Simulation summary

amorphous AlN, reaction Al-N + NH3 → Al-NH2 + H-N of one molecule with one Al-N bond, at one 1.86 Å bond picked for a low product, with the attacked Al bonded to 4 N, and the leaving N to 4 Al at angles of 94°, 101° and 139° to the bond / r2SCAN+rVV10 (remark: a learned potential made the glass; other bonds change too; includes a lasting rearrangement of the glass) / ΔE_ZPE (free gas + empty glass → pre-reactive complex): 0.14 eV
low-density amorphous SiO₂ network, reaction Si-O + HF → Si-F + H-O of one molecule with one Si-O bond, at one 1.62 Å bond picked as typical, with the attacked Si bonded to 4 O, and the leaving O to 2 Si at an angle of 129° to the bond / r2SCAN+rVV10 (remark: the glass is a bond-switching model) / ΔE_ZPE (free gas + empty glass → pre-reactive complex): 0.07 eV / ZPE of the transition state minus that of the free gas and the empty glass: 0.00 eV / ZPE correction to the reaction energy (from the gas-phase molecule and pristine glass): 0.11 eV
threefold-coordinated (sp²) amorphous BN, reaction B-N + H2 → B-H + H-N of one molecule with one B-N bond, at one 1.48 Å bond picked for a low transition state, with the attacked B bonded to 3 N, and the leaving N to 3 B at angles of 102° and 143° to the bond / r2SCAN+rVV10 (remark: the glass is a bond-switching model) / ΔE_ZPE (free gas + empty glass → pre-reactive complex): 0.05 eV
SiOCN (amorphous, 11 at% H, model formula Si₄₀O₄₀N₁₈C₁₀H₁₄), reaction Si-O + H2O → Si-OH + H-O of one molecule with one Si-O bond, at one 1.68 Å bond picked for a low transition state, with the attacked Si bonded to 2 O and 2 C, and the leaving O to 2 Si at an angle of 133° to the bond / r2SCAN+rVV10 (remark: the glass is a bond-switching model) / ΔE_ZPE (free gas + empty glass → pre-reactive complex): 0.11 eV
amorphous Al2SiO5, reaction Al-O + HF → Al-F + H-O of one molecule with one Al-O bond, at one 1.72 Å bond picked for a low transition state, with the attacked Al bonded to 4 O, and the leaving O to 1 Si and 1 Al at an angle of 121° to the bond / r2SCAN+rVV10 (remark: a learned potential made the glass) / ΔE_ZPE (free gas + empty glass → pre-reactive complex): 0.05 eV
amorphous Ta2O5, reaction Ta-O + NH3 → Ta-NH2 + H-O of one molecule with one Ta-O bond, at one 1.92 Å bond picked for a low product, with the attacked Ta bonded to 5 O, and the leaving O to 2 Ta at an angle of 153° to the bond / r2SCAN+rVV10 (remark: a learned potential made the glass) / ΔE_ZPE (free gas + empty glass → pre-reactive complex): 0.16 eV
glassy Si₂N₂O, reaction Si-O + NH3 → Si-NH2 + H-O of one molecule with one Si-O bond, at one 1.63 Å bond picked for a low transition state, with the attacked Si bonded to 3 O and 1 N, and the leaving O to 2 Si at an angle of 122° to the bond / r2SCAN+rVV10 (remark: a learned potential made the glass) / ΔE_ZPE (free gas + empty glass → pre-reactive complex): 0.15 eV
Si₂₈B₆P₄O₇₅ model of BPSG with three B and two P for every 14 Si, reaction P=O + NH3 → P(NH2)-OH of one molecule with one P=O bond, at one 1.46 Å bond picked for a low product, with the attacked P bonded to 4 O, and the double bond's O to 1 P / r2SCAN+rVV10 (remark: the glass is a bond-switching model; other bonds change too) / ΔE_ZPE (free gas + empty glass → pre-reactive complex): 0.20 eV / ZPE correction to the reaction energy (from the gas-phase molecule and pristine glass): 0.12 eV
hydrogen-free a-SiOC containing 9 at.% carbon (Si₄₂C₁₀O₆₄ cell), reaction Si-O + HCl → Si-Cl + H-O of one molecule with one Si-O bond, at one 1.63 Å bond picked as typical, with the attacked Si bonded to 4 O, and the leaving O to 2 Si at an angle of 134° to the bond / r2SCAN+rVV10 (remark: the glass is a bond-switching model) / ΔE_ZPE (free gas + empty glass → pre-reactive complex): 0.09 eV
organosilicate glass (SiCOH) with 25% of its bridges as Si-CH₂-Si (Si₃₂C₁₆O₄₈H₃₂ model), reaction Si-C + H2O → Si-OH + H-C of one molecule with one Si-C bond, at one 1.86 Å bond picked as typical, with the attacked Si bonded to 2 O and 2 C, and the leaving C to 2 H and 2 Si at angles of 108°, 110° and 118° to the bond / r2SCAN+rVV10 (remark: the glass is a bond-switching model) / ΔE_ZPE (free gas + empty glass → pre-reactive complex): 0.08 eV / ZPE of the transition state minus that of the free gas and the empty glass: -0.04 eV / ZPE correction to the reaction energy (from the gas-phase molecule and pristine glass): 0.11 eV
Si₃₆N₂₂C₂₈H₅₄ model of a-SiCN:H at 39 at% H, reaction Si-H + CH3OH → Si-OCH3 + H2 of one molecule with one Si-H bond, at one 1.49 Å bond picked for a low product, with the attacked Si bonded to 1 H, 1 N and 2 C, and the leaving H to 1 Si / r2SCAN+rVV10 (remark: the glass is a bond-switching model) / ΔE_ZPE (free gas + empty glass → pre-reactive complex): 0.04 eV / ZPE of the transition state minus that of the free gas and the empty glass: -0.06 eV / ZPE-corrected minus uncorrected reaction energy (relative to the free gas and the empty glass, by-product released to the gas phase): -0.21 eV
glassy Si₄O₅N₂, reaction Si-N + NH3 → Si-NH2 + H-N of one molecule with one Si-N bond, at one 1.76 Å bond picked as typical, with the attacked Si bonded to 3 O and 1 N, and the leaving N to 3 Si at angles of 111° and 119° to the bond / r2SCAN+rVV10 (remark: a learned potential made the glass) / ΔE_ZPE (free gas + empty glass → pre-reactive complex): 0.11 eV / ZPE correction to the reaction energy (from the gas-phase molecule and pristine glass): 0.12 eV
organosilicate glass (SiCOH) with CH3/Si = 1 (Si₂₂C₂₂O₃₃H₆₆ model), reaction Si-O + HF → Si-F + H-O of one molecule with one Si-O bond, at one 1.63 Å bond picked as typical, with the attacked Si bonded to 3 O and 1 C, and the leaving O to 2 Si at an angle of 133° to the bond / r2SCAN+rVV10 (remark: the glass is a bond-switching model) / ΔE_ZPE (free gas + empty glass → pre-reactive complex): 0.07 eV / ZPE of the transition state minus that of the free gas and the empty glass: 0.02 eV / ZPE correction to the reaction energy (from the gas-phase molecule and pristine glass): 0.09 eV
amorphous Hf2Si2O5N2, reaction Hf-N + NH3 → Hf-NH2 + H-N of one molecule with one Hf-N bond, at one 2.01 Å bond picked for a low transition state and for a low product, with the attacked Hf bonded to 4 O and 2 N, and the leaving N to 2 Si and 1 Hf at angles of 121° and 138° to the bond / r2SCAN+rVV10 (remark: a learned potential made the glass; other bonds change too) / ΔE_ZPE (free gas + empty glass → pre-reactive complex): 0.13 eV
Si₃₀C₁₀O₅₅H₃₀ supercell representing OSG (SiCOH) with 1 terminal methyl per 3 Si, reaction Si-CH3 + H2 → Si-H + CH4 of one molecule with one Si-CH3 bond, at one 1.83 Å bond picked for a low transition state, with the attacked Si bonded to 3 O and 1 C, and the leaving C to 3 H and 1 Si at angles of 107°, 112° and 113° to the bond / r2SCAN+rVV10 (remark: the glass is a bond-switching model) / ΔE_ZPE (free gas + empty glass → pre-reactive complex): 0.02 eV / ZPE-corrected minus uncorrected reaction energy (relative to the free gas and the empty glass, by-product released to the gas phase): 0.18 eV
organosilicate glass (SiCOH) with CH3/Si = 2/3 (Si₂₇C₁₈O₄₅H₅₄ model), reaction Si-O + HCl → Si-Cl + H-O of one molecule with one Si-O bond, at one 1.62 Å bond picked as typical, with the attacked Si bonded to 3 O and 1 C, and the leaving O to 2 Si at an angle of 150° to the bond / r2SCAN+rVV10 (remark: the glass is a bond-switching model) / ΔE_ZPE (free gas + empty glass → pre-reactive complex): 0.06 eV / ZPE correction to the reaction energy (from the gas-phase molecule and pristine glass): 0.14 eV
amorphous Na2Si2O5, reaction Si-O + H2O → Si-OH + H-O of one molecule with one Si-O bond, at one 1.58 Å bond picked as typical, with the attacked Si bonded to 4 O, and the leaving O to 1 Si and 3 Na at angles of 92°, 108° and 132° to the bond / r2SCAN+rVV10 (remark: a learned potential made the glass; other bonds change too) / ΔE_ZPE (free gas + empty glass → pre-reactive complex): 0.07 eV
amorphous silicon nitride with 20 at.% incorporated H (SiN:H, simulated as Si₄₄N₆₂H₂₆), reaction Si-H + H2S → Si-SH + H2 of one molecule with one Si-H bond, at one 1.48 Å bond picked for a low product, with the attacked Si bonded to 1 H and 3 N, and the leaving H to 1 Si / r2SCAN+rVV10 (remark: the glass is a bond-switching model) / ΔE_ZPE (free gas + empty glass → pre-reactive complex): 0.05 eV / ZPE of the transition state minus that of the free gas and the empty glass: -0.03 eV / ZPE-corrected minus uncorrected reaction energy (relative to the free gas and the empty glass, by-product released to the gas phase): -0.11 eV
glassy HfO₂, reaction Hf-O + NH3 → Hf-NH2 + H-O of one molecule with one Hf-O bond, at one 2.25 Å bond picked as typical, with the attacked Hf bonded to 6 O, and the leaving O to 3 Hf at angles of 106° and 140° to the bond / r2SCAN+rVV10 (remark: a learned potential made the glass; other bonds change too) / ΔE_ZPE (free gas + empty glass → pre-reactive complex): 0.16 eV
glassy HfSiO₄, reaction Hf-O + NH3 → Hf-NH2 + H-O of one molecule with one Hf-O bond, at one 2.16 Å bond picked as typical, with the attacked Hf bonded to 7 O, and the leaving O to 3 Hf at angles of 90° and 147° to the bond / r2SCAN+rVV10 (remark: a learned potential made the glass; other bonds change too) / ΔE_ZPE (free gas + empty glass → pre-reactive complex): 0.16 eV
amorphous phosphosilicate with a 1:8 phosphorus-to-silicon atom ratio (represented by Si₃₂P₄O₇₄), reaction P=O + H2O → P(OH)-OH of one molecule with one P=O bond, at one 1.45 Å bond picked as typical, with the attacked P bonded to O at 1.45, O at 1.55, O at 1.55 and O at 1.59 Å, and the double bond's O to 1 P / r2SCAN+rVV10 (remark: the glass is a bond-switching model) / ΔE_ZPE (free gas + empty glass → pre-reactive complex): 0.09 eV / ZPE of the transition state minus that of the free gas and the empty glass: 0.01 eV / ZPE correction to the reaction energy (from the gas-phase molecule and pristine glass): 0.14 eV
glassy Nb₂O₅, reaction Nb-O + H2O → Nb-OH + H-O of one molecule with one Nb-O bond, at one 2 Å bond picked as typical, with the attacked Nb bonded to 6 O, and the leaving O to 2 Nb at an angle of 163° to the bond / r2SCAN+rVV10 (remark: a learned potential made the glass; other bonds change too) / ΔE_ZPE (free gas + empty glass → pre-reactive complex): 0.12 eV
glassy ZrO₂, reaction Zr-O + NH3 → Zr-NH2 + H-O of one molecule with one Zr-O bond, at one 2.03 Å bond picked for a low transition state, with the attacked Zr bonded to 7 O, and the leaving O to 3 Zr at angles of 106° and 110° to the bond / r2SCAN+rVV10 (remark: a learned potential made the glass; other bonds change too) / ΔE_ZPE (free gas + empty glass → pre-reactive complex): 0.15 eV
7 at.% F-doped silica glass (SiOF) modeled as Si₃₆F₈O₆₈, reaction Si-F + HF → Si-F + HF of one molecule with one Si-F bond, at one 1.58 Å bond picked as typical, with the attacked Si bonded to F at 1.58, O at 1.60, O at 1.60 and O at 1.61 Å, and the leaving F to 1 Si / r2SCAN+rVV10 (remark: the glass is a bond-switching model) / ΔE_ZPE (free gas + empty glass → pre-reactive complex): 0.07 eV / ZPE of the transition state minus that of the free gas and the empty glass: 0.00 eV
amorphous SiO_x (x = 1.5) in a supercell of composition Si₄₄O₆₆, reaction Si-O + H2O → Si-OH + H-O of one molecule with one Si-O bond, at one 1.63 Å bond picked as typical, with the attacked Si bonded to 4 O, and the leaving O to 2 Si at an angle of 156° to the bond / r2SCAN+rVV10 (remark: the glass is a bond-switching model) / ΔE_ZPE (free gas + empty glass → pre-reactive complex): 0.08 eV / ZPE of the transition state minus that of the free gas and the empty glass: 0.01 eV / ZPE correction to the reaction energy (from the gas-phase molecule and pristine glass): 0.08 eV
SiBCN (amorphous, 8 at% H, model formula Si₂₈B₂₄N₅₄C₈H₁₀), reaction B-N + H2O → B-OH + H-N of one molecule with one B-N bond, at one 1.51 Å bond picked as typical, with the attacked B bonded to 2 N and 1 C, and the leaving N to 1 B and 2 Si at angles of 124° and 140° to the bond / r2SCAN+rVV10 (remark: the glass is a bond-switching model; this glass's gap and easiest reactions may be those of defects) / ΔE_ZPE (free gas + empty glass → pre-reactive complex): 0.11 eV / ZPE of the transition state minus that of the free gas and the empty glass: 0.00 eV / ZPE correction to the reaction energy (from the gas-phase molecule and pristine glass): 0.14 eV
amorphous SiC:H dielectric whose H atomic fraction is 42% (represented by Si₄₀C₄₄H₆₀), reaction Si-CH3 + HF → Si-F + CH4 of one molecule with one Si-CH3 bond, at one 1.86 Å bond picked as typical, with the attacked Si bonded to 4 C, and the leaving C to 3 H and 1 Si at angles of 107°, 113° and 114° to the bond / r2SCAN+rVV10 (remark: the glass is a bond-switching model) / ΔE_ZPE (free gas + empty glass → pre-reactive complex): 0.07 eV / ZPE-corrected minus uncorrected reaction energy (relative to the free gas and the empty glass, by-product released to the gas phase): 0.04 eV
Si-rich a-SiN:H with 13 at.% H (Si₅₂N₅₆H₁₆ model), reaction Si-Si + HF → Si-F + H-Si of one molecule with one Si-Si bond, at one 2.41 Å bond picked as typical, with the attacked Si bonded to 1 H, 2 N and 1 Si, and the leaving Si to 3 N and 1 Si at angles of 107°, 110° and 111° to the bond / r2SCAN+rVV10 (remark: the glass is a bond-switching model) / ΔE_ZPE (free gas + empty glass → pre-reactive complex): 0.05 eV / ZPE correction to the reaction energy (from the gas-phase molecule and pristine glass): 0.08 eV
glassy Si₃N₄, reaction Si-N + H2S → Si-SH + H-N of one molecule with one Si-N bond, at one 1.65 Å bond picked as typical, with the attacked Si bonded to 4 N, and the leaving N to 2 Si at an angle of 129° to the bond / r2SCAN+rVV10 (remark: a learned potential made the glass) / ΔE_ZPE (free gas + empty glass → pre-reactive complex): 0.17 eV
glassy Al₂O₃, reaction Al-O + HF → Al-F + H-O of one molecule with one Al-O bond, at one 1.88 Å bond picked for a low transition state, with the attacked Al bonded to 5 O, and the leaving O to 3 Al at angles of 94° and 131° to the bond / r2SCAN+rVV10 (remark: a learned potential made the glass; other bonds change too) / ΔE_ZPE (free gas + empty glass → pre-reactive complex): 0.05 eV / ZPE correction to the reaction energy (from the gas-phase molecule and pristine glass): 0.10 eV
amorphous SiOₓ with x = 1.75 (modelled as Si40O70), reaction Si-O + HF → Si-F + H-O of one molecule with one Si-O bond, at one 1.63 Å bond picked for a low transition state, with the attacked Si bonded to 4 O, and the leaving O to 2 Si at an angle of 119° to the bond / r2SCAN+rVV10 (remark: the glass is a bond-switching model) / ΔE_ZPE (free gas + empty glass → pre-reactive complex): 0.08 eV
glassy Zn₂SiO₄, reaction Zn-O + H2O → Zn-OH + H-O of one molecule with one Zn-O bond, at one 1.93 Å bond picked for a low transition state, with the attacked Zn bonded to 4 O, and the leaving O to 1 Si and 2 Zn at angles of 107° and 117° to the bond / r2SCAN+rVV10 (remark: a learned potential made the glass; other bonds change too) / ΔE_ZPE (free gas + empty glass → pre-reactive complex): 0.14 eV